Calculated properties

| Crystal | System | Method | Remark | Result |
|---|---|---|---|---|
| SiO$_{2}$(101) (α-cristobalite, 4.9 single silanols/nm²) | loss peak (mostly the O-H stretch of OH bonded to Si) in the infrared difference spectrum (after less before, reacting groups only, field normal to the surface, 20 cm-1 line width) of the step Si-O-H* + HfCl4 → Si-O-HfCl3* + HCl (earlier: SiCl4 binds at O-H and loses Cl as HCl, then H2O replaces the grafted group's Cl with OH, releasing HCl (three times)), slab model with a cell area of 1.6 nm² | r²SCAN+rVV10 | such values missed their lab check in r2SCAN+rVV10; the product may have lower forms | harmonic vibrational wavenumber ν̃ 3856 1/cm |
| single Pt adatom at a square-microfacet (A-type) step on the Ru(0001) surface | - | r²SCAN+rVV10 | this method missed its lab check on barriers; the slab's magnetism may be an artefact | upper-terrace surface diffusion activation energy, hop mechanism 0.326 eV; diffusion barrier for hopping along the lower step edge 0.793 eV; activation energy for hopping down over the step edge, starting at the upper edge 0.672 eV; Schwoebel barrier for hopping over the step edge (descent saddle less terrace saddle) 0.268 eV; step-edge exchange barrier for downward transport, referenced to the adatom at the upper edge 0.697 eV; Ehrlich–Schwoebel barrier for exchange (step-descent saddle energy minus terrace saddle energy) 0.293 eV |